First-principles data

[DFT-HSE06] CaTiSnP₃O₁₂ in #161: maximum magnitude of the atomic-sphere moment μ(Ti) = 0.71 μB
[DFT-HSE06] Mn₂F₇ in #12: maximum magnitude of the atomic-sphere moment μ(Mn) = 3.32 μB
[DFT-HSE06] SnMn₃Li₄O₈ in #12: maximum magnitude of the atomic-sphere moment μ(Mn) = 4.21 μB, maximum magnitude of the atomic-sphere moment μ(O) = 0.12 μB
[DFT-HSE06] NiTi₂P₃O₁₂ in #167: maximum magnitude of the atomic-sphere moment μ(Ni) = 1.78 μB, maximum magnitude of the atomic-sphere moment μ(Ti) = 0.36 μB